DFT results

When the aqueous [Ge(C6H5O)(OH)5]²⁻ ion (octahedral, singlet, ligand bound by 1 phenolic O; ligand, in any protonation state: phenolate) is calculated with B3LYP-D4/C-PCM with no outer waters, the bond length from Ge to the ligand's phenolic O is 1.990 Å, the shortest bond length from Ge to hydroxide is 1.902 Å and the longest bond length from Ge to hydroxide is 1.919 Å.